First-principles data

At the DFT-LDA level, CsMnF4 (P4/n) (remark: doubtful: it includes the strain energy of another functional's geometry) shows a formation energy of -2.9 eV/atom.
At the BEEF-vdW level, CaMnCl6 (#5) shows a largest spin moment on one atom of 2.899 μB.
At the r²SCAN+D3(BJ) level, a neutral copper vacancy in CuAlF6 (#148) (32-atom simulation cell) shows a net spin moment of the cell of 9 μB and a largest spin moment on one atom of 1.198 μB.
At the DFT (PBEsol) level, niobium incorporated on the tantalum sublattice (site 3 of 3) in Ta5Ru3 (#123) (1-in-20 replacement) shows a substitution energy of 0.1 eV.
At the SCAN+rVV10 level, Te substituting for P (site 2 of 3) in In7P3As3Sb (Imm2) (1 in 6) (remark: doubtful: it includes the strain energy of another functional's geometry) shows a substitution energy of 0.7 eV.
At the r2SCAN meta-GGA level, Hg3ZnS4 (P-43m) shows a calculated widest gap near the Fermi level of 0.405 eV and a calculated gap between filled and empty levels of 0.405 eV.
At the DFT (PBEsol) level, the (110) surface of Hf3RuZn2 (P4/mmm) (6.9 Å film) shows a surface energy of 2.0 J/m2.
At the SOGGA level, the (110) surface of TiRh2Al3 (P4/mmm) (8.3 Å film) shows a density of states within about 0.2 eV of the Fermi level of 0.669 states/eV per atom.
At the DFT-LDA level, As substituting for Si in Ta2RuSi2 (C2/m) (1 in 12) (remark: doubtful: it includes the strain energy of another functional's geometry) shows a substitution energy of 1.1 eV.
At the WC level, Rh2PdZn3 (#123) shows a calculated band gap of 0.0 eV.
At the DFT (PBEsol) level, Y2LuScO6(11-20) (#187) (3.6 Å thick) shows a surface energy of 1.1 J/m2.
According to HSE06+D3, a sheet of CdI2-type VBr2 (P-3m1) (2 layers) (remark: not the ground state) has an electron affinity of 2.4 eV.
According to r²SCAN+SOC, IrCuZnGa(100) (#119) (9.5 Å thick) has a work function of 4.5 eV.
According to DFT (PBEsol), neutral hydrogen in an interstitial position in MnB2TiO6 (#148) (40-atom simulation cell) has a net spin moment of the cell of 21 μB and a largest spin moment on one atom of 4.214 μB.
According to PET-OMat-S (machine-learned potential), ordered CdS0.6Te0.4 (#44) (remark: without LO-TO splitting) has a highest zone-center phonon of 273 cm-1.
According to r2SCAN meta-GGA, WRuGe2(110) (#225) (6.5 Å thick) has a mean distance to the nearest neighbour of 2.578 Å, a distance between the film's outermost nuclei of 4.593 Å and a shortest distance between two atoms of 2.481 Å.